Calculated properties

Calculations on COOH coadsorbed with acac on Rh(111) (acac preadsorbed at 1.9 nm⁻²) (1.57 nm² cell, acac: acetylacetonate) with RPBE//rev-vdW-DF2 (remark: the same calculation in rev-vdW-DF2 missed its lab check on clean surfaces; the clean surface's cell may differ in width) yield a change in adsorption energy relative to the clean surface (positive = weaker binding) of -0.12 eV. With RPBE-D3(0) on r2SCAN+rVV10 geometries, we obtain for one Br atom on free-standing monolayer h-BN, four-atom hole around one N (that N and its three neighbours removed) (remark: r2SCAN+rVV10 missed the one such barrier measured; bonds of the sheet break open; the top is no saddle, but the path's highest minimum; only between two bound sites, not for getting free; leaving the opening costs more; partly strain, at r2SCAN+rVV10's lattice constant) an E_pen from the most stable site of 0.86 eV. With DD-PBE0 on HSE06 geometries, we obtain for a pair made of substitutional Sc on the Mg site and a missing Mg atom in MgO (charge +1, spin 1, about C2v symmetry, nucleus: Sc with 6 O at 2.04 to 2.18 Å, part of the defect, 4.6 Å from the atom with the most spin) (remark: not checked against measurements; HSE06, which gave the structure, may spread the hole too far) a nuclear quadrupole coupling constant of ⁴⁵Sc of 7.51 MHz. With r2SCAN molecular dynamics, we obtain for the recoil ejection of ZnF from the surface of clean amorphous InGaZnO4 after replacing O with 2 F at 7.7 nm⁻² (kick along the outward normal to the group ZnF as a whole with ligands that it shared with its neighbours, which has 1 Zn-O, 3 Zn-F and 1 F-Ga bonds to the surface and whose Zn lies 1.01 Å below the highest atom, 1.16 nm² cell at 0 K, one trajectory after a recoil of 7.113 eV) (remark: may be off, as the trajectory didn't conserve energy well; a learned potential made the glass) a potential energy gain after 14.32 fs of 0.92 eV, a potential energy gain after 28.79 fs of 1.91 eV, a potential energy gain after 44.3 fs of 2.69 eV, a potential energy gain after 61.71 fs of 3.52 eV, a potential energy gain after 85.71 fs of 4.35 eV and a potential energy gain after 112.61 fs of 4.45 eV. With GGA-PBEsol, we obtain for Co substituting for Mo at the coincidence interface of tetragonal MoSi2(110) with Ti-terminated TiN(111) (one solute atom per 0.71 nm², with TiN strained 0.9% and 0.6% to fit a 4:9 surface-cell match at 0.1° rotation) (remark: the same calculation in r2SCAN missed its lab check; an idealized interface, with no sites tried inside the TiN; the conductor would break within itself first) a Rice-Wang change in cleavage work per impurity atom (negative when embrittling), impurity left on the MoSi2 side of the cleaved interface of -0.55 eV. Calculations on a 6-atom In cluster on Si(111), with one CH3 on each top Si atom (unreacted with the surface) with GGA-PBEsol (remark: the same calculation in r2SCAN+rVV10 missed its lab check; may include a change of the surface itself) yield an energy of the heaped or upright form relative to the flat-lying form of -0.38 eV. Calculations on a Br atom (in Br3Zr; bonded to Zr) of the adsorbed product of the step O-H* + ZrBr4 → O-ZrBr3* + HBr on hydroxylated monoclinic ZrO2(-111) surface (4.5 bridging OH/nm²) (adsorbate coverage of 0.75 per nm²) with HSE06 ΔSCF on r2SCAN+rVV10 geometries (remark: not checked against measurements; the product may have lower forms) yield an EB(Br 3d5/2) − EB(Br 3d5/2, Br bonded to Zr in ZrBr4 gas) of -2.69 eV. With r²SCAN, we obtain for an In atom (bonded to 6 O; 3.71 Å from the defect) at interstitial H (charge -1; as H on metal; nearest metals Ga at 1.6 Å, In at 2.0 Å, Ga at 2.7 Å, In at 2.7 Å and Ga at 3.3 Å) in a-InGaO (In:Ga = 1:1) (remark: such values missed their lab check, which had only other elements; a learned potential made the glass; usually not the lowest form at this charge) a nuclear quadrupole interaction constant C_Q(¹¹⁵In) of -424 MHz and a quadrupolar asymmetry parameter ηQ of 0.19. With harmonic transition-state theory on r2SCAN+rVV10//rev-vdW-DF2, we obtain for the reaction SiF3I* → SiF2I* + F* on Mo/Si-terminated tetragonal MoSi2(110) (remark: the same calculation in rev-vdW-DF2 missed its lab check on barriers; only an estimate, as no saddle converged) a log10 of the rate constant of the forward reaction in s⁻¹ at 200 °C of 6.2, a log10 of the rate constant of the forward reaction in s⁻¹ at 300 °C of 7.3, a log10 of the rate constant of the forward reaction in s⁻¹ at 400 °C of 8.2, a log10 of the reverse rate constant in s⁻¹ at 300 °C, per site at unit coverages of -0.2 and a log10 of the reaction probability per incident gas molecule at 300 °C of -2.0. With RPBE, we obtain for Si3N4 (P31c) (α-Si3N4-type structure, in shear on (0001) along [11-20], other stresses relaxed) (remark: the indices depend on the axes' setting, which may be turned 180° about c from the usual one) a τ_true(γ = 21%) of 25.8 GPa, a τ_true(γ = 24.5%) of 30.2 GPa, a τ_true(γ = 28%) of 34.4 GPa, a τ_true(γ = 31.5%) of 38.4 GPa, a τ_true(γ = 35%) of 40.6 GPa and a τ_true(γ = 35.9%) of 40.6 GPa. Calculations on substitutional W on the Ga site in beta-Ga2O3 (charge 0, spin 3/2, on the Ga site with 6 O at a mean 2.00 Å, about Cs symmetry, nucleus: Ga with 4 O at 1.83 to 1.86 Å, 3.36 Å from the atom with the most spin, mean of 2 alike) with PBEsol on HSE06 geometries (remark: the isotropic part lacks core polarization) yield a gallium-69 contact hyperfine constant of 48.5 MHz and an axial hyperfine coupling constant b of ⁶⁹Ga (with A∥ = a + 2b) of 0.95 MHz. With PBEsol on r2SCAN geometries, we obtain for Zr_Hf at the (111) CTB with a cation twin plane in HfN (Fm-3m) (remark: not checked against measurements; the reference site may not be converged) a segregation energy at the site closest to the fault plane (negative = bound) of -0.039 eV.